- ordered GaSe0.5S0.5 (P-3m1, #164): r2SCAN+D4 ρ_calc 4.50 g/cm^3, energy relative to competing phases 11 meV per atom